r²SCAN+rVV10 gives I4 In1 La1 (Amm2) (remark: or more) an electron mass in the heaviest direction of 50 mₑ and a hole mass in the heaviest direction of 50 mₑ.